DFT results

Task: estimate the hybrid DFT (HSE06) result for interstitial O in HfO2 (Pca21) (remark: the host may rearrange around O_i(+2)).
Answer: (2+/0) level relative to the valence band maximum 0.94 eV and (2+/0) level's depth below the conduction band minimum 5.15 eV

Q: What does r²SCAN+rVV10 with HSE06 band edges give for a Mg vacancy in SrMg2As2 (strontium magnesium arsenide) (No. 164)?
A: The (1-/2-) level relative to the valence band maximum is 0.54 eV and the (1-/2-) level's depth below the conduction band minimum is 1.41 eV.

Task: estimate the r²SCAN with HSE06 band edges result for a Ta vacancy in TaO5P (No. 62) (remark: further charges may be stable; By its imaginary polar vibration the perfect crystal would distort at 0 K, and these numbers are for the undistorted form).
Answer: (1-/3-) level relative to the valence band maximum 2.53 eV, (1-/3-) level's depth below the conduction band minimum 2.03 eV, (3-/5-) level relative to the valence band maximum 2.94 eV and (3-/5-) level's depth below the conduction band minimum 1.62 eV

Task: estimate the hybrid DFT (HSE06) result for antisite Ga on the Ca sublattice in CaGa2S4 (calcium gallium sulfide) (No. 70) (on the 8a site, fractional coordinates 0.12, 0.12, 0.12).
Answer: (1+/0) level relative to the valence band maximum 1.45 eV, (1+/0) level's depth below the conduction band minimum 2.50 eV, (0/1-) level relative to the valence band maximum 1.46 eV and (0/1-) level's depth below the conduction band minimum 2.49 eV

Task: estimate the hybrid DFT (HSE06) result for a Se vacancy in monoclinic InSe.
Answer: (2+/0) level relative to the valence band maximum 0.71 eV and (2+/0) level's depth below the conduction band minimum 0.86 eV

Q: What does r²SCAN with HSE06 band edges give for a Bi vacancy in Ti2Ir2BiAs (titanium iridium bismuth arsenide) (No. 6) (on the 1a site, fractional coordinates 0.49, 0, 0.01)?
A: The (1+/0) level relative to the valence band maximum is 0.43 eV, the (1+/0) level's depth below the conduction band minimum is 0.81 eV, the (0/1-) level relative to the valence band maximum is 0.61 eV, the (0/1-) level's depth below the conduction band minimum is 0.64 eV, the (1-/2-) level relative to the valence band maximum is 0.78 eV and the (1-/2-) level's depth below the conduction band minimum is 0.46 eV.

Task: estimate the hybrid DFT (HSE06) result for a Ca vacancy in perovskite ZrCaS3 (No. 62) (remark: further charges may be stable).
Answer: (4+/2+) level relative to the valence band maximum 0.27 eV, (4+/2+) level's depth below the conduction band minimum 1.76 eV, (2+/2-) level relative to the valence band maximum 0.82 eV and (2+/2-) level's depth below the conduction band minimum 1.21 eV

Q: What does r²SCAN+rVV10 with HSE06 band edges give for a H interstitial defect in Ba2YGaTe5 (barium yttrium gallium telluride) (No. 36) (remark: further charges may be stable)?
A: The (1+/1-) level relative to the valence band maximum is 0.99 eV and the (1+/1-) level's depth below the conduction band minimum is 0.09 eV.